Calculated properties

Zn3CdS2Se2 (space group Pmm2, #25) by PET-MAD-S 1.6 (machine-learned potential) -> formation enthalpy -0.9 eV atom⁻¹